Computed values

compound & space group & theory & remark & calculated band gap [eV] \\
\hline
NaLa(SO$_4$)$_2$·H$_2$O & P3$_1$21, No. 152 & HSE06 & - & 7.74 \\
RhLaPN & P4/nmm, No. 129 & HSE06 & - & 0.00 \\
PrNdS2F2 & P4mm & HSE06 & 4f levels left out & 2.16 \\
SnLaBa$_2$S$_5$ & Cmc2$_1$, No. 36 & HSE06 & - & 0.00 \\
Zn$_2$Ca$_3$P$_4$ & C2/m, No. 12 & HSE06 & - & 0.10 \\
C$_{14}$H$_{20}$N$_2$O$_4$ & C2/c, No. 15 & r²SCAN+rVV10 & - & 3.31 \\
ErCe$_2$K$_3$S$_6$ & C2/m, No. 12 & HSE06 & 4f levels left out & 2.94 \\
CsK2YbCr2O8 & Cm & HSE06 & - & 2.26 \\
Al$_2$Zn$_3$S$_6$ & R3, No. 146 & HSE06 & - & 3.77 \\
NbGdSrBaO$_6$ & P-1, No. 2 & HSE06 & - & 4.62 \\
TlLuBeF6 & P21/m & HSE06 & - & 6.65 \\
spinel CoFe2O4 & Fd-3m & GW (G0W0@HSE06) & - & 2.39 \\
Mn$_2$K$_3$O$_8$ & C2/m, No. 12 & r²SCAN+U & - & 0.00 \\
V$_2$NpNa$_3$Se$_6$ & C2/m, No. 12 & HSE06 & - & 0.08 \\
UCrLaO$_6$ & P-31c, No. 163 & HSE06 & - & 3.20 \\
Ga$_2$Fe$_3$La$_5$ & I2$_1$3, No. 199 & r2SCAN & - & 0.00 \\